First-principles data

With DFT-r2SCAN, we obtain for NaCl-type protactinium carbide a bulk modulus B of 180 GPa. Calculations on antiperovskite InSc3N [Pm-3m, No. 221] with r2SCAN+rVV10 yield a bulk modulus B of 116 GPa. Calculations on TiRhSn [F-43m] with DFT-PBEsol yield a bulk modulus B of 145 GPa. Calculations on LiAlO2 [P41212] with DFT-r2SCAN yield a bulk modulus B of 101 GPa. Calculations on AuCoTe4 [P2/m, No. 10] with DFT-r2SCAN yield a bulk modulus B of 36 GPa. With DFT-r2SCAN, we obtain for Pr4SbTe3 [I4/mmm] a bulk modulus B of 59 GPa. With DFT-r2SCAN, we obtain for MgRuGa [Cmcm] a bulk modulus B of 75 GPa. With DFT-r2SCAN, we obtain for InMgSc [P-62m, No. 189] a bulk modulus B of 62 GPa. With DFT-r2SCAN, we obtain for Ni2KSi [Pmmn, No. 59] a bulk modulus B of 43 GPa. With DFT-r2SCAN, we obtain for Ru5Zr2SiB2 [P4/mbm, No. 127] a bulk modulus B of 261 GPa. With r2SCAN+D4, we obtain for MoW3Se8 [P-6m2, No. 187] a bulk modulus B of 48 GPa. Calculations on AlCuTeS [I2_12_12_1, No. 24] with r2SCAN+rVV10 yield a bulk modulus B of 70 GPa. Calculations on Cu2ZnSiSe3S [Cm] with r2SCAN+rVV10 yield a bulk modulus B of 79 GPa. Calculations on HfP2O7 (hafnium diphosphate) [P2_1/c, No. 14] with DFT-r2SCAN yield a bulk modulus B of 34 GPa. With DFT-r2SCAN, we obtain for Rb2Ti4O9 (rubidium tetratitanate) [C2/m, No. 12] a bulk modulus B of 76 GPa. Calculations on FeCo6In3 [P21/m] with DFT-r2SCAN yield a bulk modulus B of 140 GPa. With DFT-r2SCAN, we obtain for Mg6PtAg5 [Cmmm] a bulk modulus B of 77 GPa. With DFT-r2SCAN, we obtain for FeSi-type ruthenium monosilicide [P2_13, No. 198] a bulk modulus B of 222 GPa. With r2SCAN+rVV10, we obtain for thiospinel Ti2CuS4 [Fd-3m, No. 227] a bulk modulus B of 103 GPa. With r2SCAN+rVV10, we obtain for GaY4Se3 [Pm-3m, No. 221] a bulk modulus B of 80 GPa. Calculations on VOCl [Pmmn] with DFT-r2SCAN yield a bulk modulus B of 31 GPa. With DFT-r2SCAN, we obtain for Zr8Cr8PbAg7S32 [Fmm2, No. 42] a bulk modulus B of 76 GPa. With r2SCAN+rVV10, we obtain for Bi12Au4Cs [Im-3, No. 204] a bulk modulus B of 60 GPa. With r2SCAN+rVV10, we obtain for Lu2BaO4 [Pnma, No. 62] a bulk modulus B of 139 GPa.